Calculated properties

Br1 Mg3 N1 O1 [R3m] by r2SCAN+rVV10 → calculated Kane energy parameter of the lowest vertical band-to-band transition 2.28 eV, calculated energy of the absorption threshold above the fundamental gap 0.11 eV
As1 F6 Tl1 [R-3], gap: HSE06, wavelength: 589, thickness: 500 by r2SCAN → calculated Kane energy parameter of the lowest vertical band-to-band transition 2.77 eV